First-principles data

amorphous In-Ga oxide (In:Ga = 1:1), Ga atom (bonded to 5 O at 1.94 to 2.03 Å), defect-free, quenched sample 8 by HSE06 on r2SCAN geometries (remark: such values missed their lab check; a learned potential made the glass) -> C_Q (e²qQ/h) of ⁷¹Ga 21.1 MHz
a-GaZnO (Ga:Zn = 5:1), Ga atom (neighbours O at 1.86, 1.95, 1.98 and 2.25 Å; H at 1.55 Å; nearest metal Ga at 3.02 Å; 1.55 Å from the defect) at an O vacancy holding one H (charge -1; as H on metal; the missing O was bonded to 3 Ga; nearest metals Ga at 1.9 Å, Ga at 2.0 Å, Ga at 2.5 Å, Ga at 2.9 Å and Zn at 3.0 Å) by HSE06 on r2SCAN geometries (remark: such values missed their lab check; a learned potential made the glass; metals trap two of the electrons; includes a lasting rearrangement of the glass) -> C_Q (e²qQ/h) of ⁷¹Ga -37.9 MHz, η (EFG) 0.51
Ga<sub>2</sub>O<sub>3</sub> in the amorphous phase, Ga atom (bonded to 6 O; 3.18 Å from the defect) at an O vacancy holding one H (charge -1; as H on metal; the missing O was bonded to 3 Ga; nearest metals Ga at 1.7 Å, Ga at 1.7 Å, Ga at 2.0 Å, Ga at 3.3 Å and Ga at 3.3 Å) by r2SCAN (remark: such values missed their lab check; a learned potential made the glass; metals trap two of the electrons) -> C_Q (e²qQ/h) of ⁷¹Ga 15.5 MHz, η (EFG) 0.88
amorphous In-Ga oxide (In:Ga = 1:5), Ga atom (bonded to 5 O; 3.41 Å from the defect) at interstitial H (charge -1; as a hydroxyl; nearest metals In at 2.5 Å, Ga at 2.6 Å, Ga at 2.6 Å, In at 3.0 Å and Ga at 3.2 Å) by HSE06 on r2SCAN geometries (remark: such values missed their lab check; a learned potential made the glass; metals trap two of the electrons, and in HSE06 such forms are almost never as stable as charge +1; the sign means little, as η is near 1) -> C_Q (e²qQ/h) of ⁷¹Ga 16.4 MHz
a-InGaO (In:Ga = 1:2), Ga atom (bonded to 6 O at 1.96 to 2.33 Å), undefected host, quenched structure no. 4 by r2SCAN (remark: such values missed their lab check; a learned potential made the glass) -> C_Q (e²qQ/h) of ⁷¹Ga 12.0 MHz, η (EFG) 0.65
amorphous Ga-Zn oxide (Ga:Zn = 2:1), Ga atom (bonded to 4 O at 1.84 to 1.89 Å) (the lower in coupling of 2 such), defect-free, quenched sample 4 by HSE06 on r2SCAN geometries (remark: such values missed their lab check; a learned potential made the glass) -> C_Q (e²qQ/h) of ⁷¹Ga 10.2 MHz
amorphous In-Ga-Zn oxide (In:Ga:Zn = 1:4:1), Ga atom (bonded to 5 O; 3.25 Å from the defect) at interstitial H (charge +1; as a hydroxyl; nearest metals Zn at 2.5 Å, Ga at 2.6 Å, In at 2.6 Å, Ga at 2.8 Å and Ga at 2.8 Å) by HSE06 on r2SCAN geometries (remark: such values missed their lab check; a learned potential made the glass; includes a lasting rearrangement of the glass) -> C_Q (e²qQ/h) of ⁷¹Ga -38.4 MHz
amorphous In-Ga-Zn oxide (In:Ga:Zn = 2:3:1), Ga atom (bonded to 5 O; 3.73 Å from the defect) at interstitial H (charge +1; as a hydroxyl; nearest metals Ga at 2.3 Å, Ga at 2.5 Å, Ga at 2.5 Å, Ga at 2.9 Å and Zn at 3.0 Å) by LAK on r2SCAN geometries (remark: such values missed their lab check; a learned potential made the glass; includes a lasting rearrangement of the glass) -> C_Q (e²qQ/h) of ⁷¹Ga 14.5 MHz
a-GaZnO (Ga:Zn = 1:2), Ga atom (bonded to 4 O at 1.81 to 1.92 Å), undefected host, quenched structure no. 7 by HSE06 on r2SCAN geometries (remark: such values missed their lab check; a learned potential made the glass) -> C_Q (e²qQ/h) of ⁷¹Ga -18.5 MHz
a-InGaO (In:Ga = 3:1), Ga atom (bonded to 4 O; 3.39 Å from the defect) at interstitial H (charge -1; as H on metal; nearest metals Ga at 1.6 Å, In at 2.3 Å, In at 3.0 Å, Ga at 3.4 Å and In at 3.5 Å) by r2SCAN (remark: such values missed their lab check; a learned potential made the glass; usually not the lowest form at this charge; includes a lasting rearrangement of the glass) -> C_Q (e²qQ/h) of ⁷¹Ga -11.2 MHz, η (EFG) 0.39
a-GaZnO (Ga:Zn = 1:1), Ga atom (bonded to 4 O; 3.69 Å from the defect) at interstitial H (charge -1; as H on metal; nearest metals Zn at 1.6 Å, Zn at 1.8 Å, Ga at 2.8 Å, Zn at 2.9 Å and Zn at 2.9 Å) by r2SCAN (remark: such values missed their lab check; a learned potential made the glass; usually not the lowest form at this charge) -> C_Q (e²qQ/h) of ⁷¹Ga -8.3 MHz, η (EFG) 0.86
low-density a-InGaZnO<sub>4</sub> model with ρ = 4.75 g·cm⁻³, Ga atom (bonded to 4 O; to 5 O without the defect; 2.40 Å from the defect) at an O vacancy (charge +2; the missing O was bonded to 3 In and 1 Ga; nearest metals In at 2.0 Å, In at 2.2 Å, Ga at 2.4 Å, In at 2.8 Å and Zn at 3.6 Å) by HSE06 on r2SCAN geometries (remark: such values missed their lab check; a learned potential made the glass; includes a lasting rearrangement of the glass) -> C_Q (e²qQ/h) of ⁷¹Ga 9.9 MHz